Computed values

Calculations on a vacancy of Si next to interstitial O in beta-Si3N4 (P63/m) (charge +3, spin 1/2, about C1 symmetry) with PBEsol on HSE06 geometries yield a N↑ − N↓ summed over all N atoms of 0.87 electrons, a N↑ − N↓ summed over all O atoms of 0.06 electrons and a N↑ − N↓ summed over all Si atoms of 0.06 electrons.